Simulation summary

CdBe$_2$Se$_3$ (space group Cmc2$_1$, no. 36); HSE06; enthalpy of formation: -0.85 eV per atom
Mg2RuSi2 (space group C2/m), (001) surface; r2SCAN; WF: 4.35 eV
HgUO$_4$ (space group Cmmm, no. 65); r2SCAN; enthalpy of formation: -2.29 eV per atom
ThOsAlH2 (space group P63/mmc); r2SCAN; compression modulus: 130 GPa
CaFe2O4-type MgAl$_2$O$_4$; HSE06; magnetic moment: 0.00 μB per atom
Y2Th4SnSe12 (space group C2/m); r2SCAN; magnetic moment: 0.00 μB per atom
LiCaMg$_3$N$_3$ (space group R3m, no. 160); r2SCAN+rVV10; volume per atom: 11.9 Å³ per atom
NaSiSe$_2$ (space group P$\bar{1}$, no. 2); r2SCAN+rVV10; compression modulus: 20 GPa
Ti$_4$CuO$_2$ (space group P6$_3$/mmc, no. 194), (10$\bar{1}$1) facet; r2SCAN; WF: 3.67 eV
Ag$_5$Hf$_2$F$_{13}$ (space group P1, no. 1); HSE06; calculated minimum vertical gap between the valence and conduction bands: 3.63 eV; calculated E$_g$ (with SOC): 3.52 eV
CaAl$_2$C$_2$ (space group P$\bar{3}$m1, no. 164); r2SCAN; mass per unit volume: 3.02 g/cm^3; energy above the convex hull of competing phases: -87 meV/atom; cohesive energy: 5.25 eV per atom
Sr$_4$GeSi$_3$O$_8$(OH)$_8$ (space group C2, no. 5); HSE06; calculated bandgap: 6.46 eV
ZnIn$_2$GeN$_4$ (space group P$\bar{4}$2m, no. 111); r2SCAN+rVV10; calculated bandgap: 0.65 eV
Nb$_4$CoAl$_7$ (space group P$\bar{3}$m1, no. 164); r2SCAN; enthalpy of formation: -0.47 eV per atom
TiTaMo (space group P3m1), (10-11) surface; r2SCAN; γ$_{surf}$: 2.68 J/m^2
Hf$_7$Rh$_2$B$_{11}$ (space group Pmmm, no. 47); r2SCAN; mass per unit volume: 11.79 g/cm^3; energy above the convex hull of competing phases: 19 meV/atom; cohesive energy: 7.21 eV per atom; total DOS at the Fermi energy: 0.19 per eV per atom